Ni2Al3 (P-3m1), dissolved Nb, rich limits set by the pure elements or spontaneous vacancies, ignoring other compounds by PBEsol on r²SCAN geometries (remark: the same calculation in r2SCAN missed its lab check; may not be converged with the cell's size; this route is in doubt) => equilibrium activation energy for diffusion by the Ni vacancy mechanism, relative to its most stable site (Ni-rich limit) 6.07 eV, activation energy for Ni-vacancy-mediated diffusion at equilibrium under Al-rich conditions, referenced to the most stable site 1.93 eV
Ni<sub>2</sub>Si (No. 62), In impurity, Δμ<sub>i</sub> ≤ 0 and vacancy E<sub>f</sub> ≥ 0 as the only bounds on the rich limits, no limits from other compounds by PBEsol on r²SCAN geometries (remark: the same calculation in r2SCAN missed its lab check) => equilibrium activation energy for diffusion by the Ni vacancy mechanism, relative to its most stable site (Ni-rich limit) 5.26 eV, activation energy for Ni-vacancy-mediated diffusion at equilibrium under Si-rich conditions, referenced to the most stable site 1.51 eV